Crystal	Symmetry	Theory	Absorption of a small sphere in water (400 to 700 nm) [μm²/μm³]	Absorption of a small sphere in water (700 to 1350 nm) [μm²/μm³]
Zn₂InGa₂	I4/mmm	r2SCAN meta-GGA	4.5	1.6
BaGa₂Sn₆	P4/mmm	r2SCAN meta-GGA	7.1	2.3
SrPtGe₃	I4mm	r2SCAN meta-GGA	14	5.5
TiPd₁₄Cu	P4/mmm	r2SCAN meta-GGA	14	2.9
La₃CoIn	R3̄c	r2SCAN meta-GGA	17	6.2
Y₂GaBi	Cmcm	r2SCAN+rVV10	15	5.7
BaMo3As3	P63/m	r2SCAN meta-GGA	8.5	3.7
In₂Ga₆Al	Cmmm	r2SCAN meta-GGA	4.5	1.4
La₄Br₅Cl	C2/m	r2SCAN+rVV10	36	11
Ba₃Cu₂Sb₄	C2/m	r2SCAN+rVV10	12	7.4
Ca₄Ag₃Si	R3̄m	r2SCAN meta-GGA	33	4.9
TiVGaC	P-3m1	r2SCAN meta-GGA	13	4.6
Pd3Pt2Ga2	C2/m	r2SCAN meta-GGA	19	5.0
MgAgIn	P6̄2m	r2SCAN meta-GGA	7.0	2.9
CaCuAg₂Al₂	Cmmm	r2SCAN meta-GGA	25	5.0
Sr₂NiCu₃Si₂	P3m1	r2SCAN meta-GGA	30	5.7
Ir₂NbGa	P4/mmm	r2SCAN meta-GGA	9.5	7.4
MgZn4Ga5	C2/m	r2SCAN meta-GGA	6.7	2.5
Cu₂HfIn	Fm3̄m	r2SCAN meta-GGA	16	7.4
Mn₄NiIrAl₂	P4̄m2	r2SCAN meta-GGA	13	6.6
Sc₃Mg₂Pd₂	C2/m	r2SCAN meta-GGA	24	6.0
Sc₂Ir₅Sn	Pbam	r2SCAN meta-GGA	8.2	4.1
Y₆Ni₂Ga	Immm	r2SCAN meta-GGA	19	5.2
ZrIrPdSn	F4̄3m	r2SCAN meta-GGA	12	6.8